Calculated properties

[DFT-HSE06] boron replacing a dangling-bond germanium atom back-bonded to three germanium atoms close to the Ge(001)–HfO2 interface, interface 2 (lower Ge(001) face in contact with HfO2), 0.6 Å into the Ge (remark: one site in one model; this method missed its lab check): isotropic B-11 hyperfine coupling of the atom with the most spin (charge state -1) = 127.0 MHz
[DFT-HSE06] Si dangling bond (backed by three C) with B in place of the Si near the interface of nitrided SiO2 on the polar faces of 4H-SiC, nitrided SiO2/4H-SiC interface 1 (Si face, (0001)), 0.7 Å into the 4H-SiC (remark: one site in one model; this method missed its lab check): isotropic B-11 hyperfine coupling of the atom with the most spin (charge state -1) = 43.2 MHz